Formula & Space group & Functional & Shear modulus [GPa] & Young's modulus [GPa] \\
\hline
orthorhombic YAg₃ & Pmmn & DFT-r2SCAN & 25 & 69 \\